Simulation summary

Formula	Symmetry	System	Functional	Result
trigonal Zn7MgO8	P3m1, #156	-	r2SCAN	frequency of the lowest Γ-point optical mode (negative values denote imaginary frequencies) 89.05 cm⁻¹; average ε_∞ 4.052; long-wavelength refractive index n_∞ averaged over polarisation directions 2.013
cubic BiCo4In4Sb3	P-43m, #215	-1% uniaxial strain parallel to [110]	PBEsol+DMFT	theoretical band gap 0.00 eV
orthorhombic Sn4N	Cmmm, #65	-	r2SCAN	mass per unit volume 7.032 g cm⁻³; mean NN distance 2.386 Å; unit-cell parameter a 8.266 Å; lattice parameter b 8.442 Å; c 3.308 Å; mean distance between the Sn site and its first-shell neighbors 2.406 Å
La3SnO	Pm-3m	-0.8% biaxial strain in the (001) plane	PBEsol	frequency of the lowest Γ-point optical mode (negative values denote imaginary frequencies) 97.10 cm⁻¹